Simulation summary

When TiV4Si3 [I4/mcm] (+1.2% biaxial strain in the (001) plane) is calculated with r2SCAN, the energy relative to the unstrained cell is 4.683 meV/atom and the mean in-plane stress, positive in tension is 4.973 GPa.
When MnCoNi2 [Pmmm] (-2.4% biaxial strain in the (001) plane) is calculated with PBEsol (remark: not the ground state; doubtful), the shortest distance from Ni to its first shell of neighbours is 2.410 Å.
When a two-dimensional (2D) nanosheet of CoCrS2Br2 (under an in-plane biaxial strain of +1%) is calculated with PBEsol, the largest spin moment on one atom is 2.622 μB.
We ran HSE06 on scandium aluminum gallium nitride (Sc2AlGa3N6) [P2/m] and found that its computed smallest direct gap is 2.632 eV.